First-principles data

the reactant complex of the gas-phase reaction HfI4 + cyclo[OSiH2OSiH2OSiH2OSiH2] → Hf(OSiH2OSiH2OSiH2OSiH2I)I3, singlet; second reactant: a molecular model of a siloxane ring of four Si; surface modeled: silica
functional: ωB97X-D3(BJ)
Si-I distance (bond that the reaction forms): 3.62 Å
Si-I Mayer bond order (bond that the reaction forms): 0.05